Calculated properties

Within r²SCAN+rVV10, Lu₈O₈H₅F₃ in R3m, rhombohedral is found to have a formation energy per atom of -3.13 eV per atom.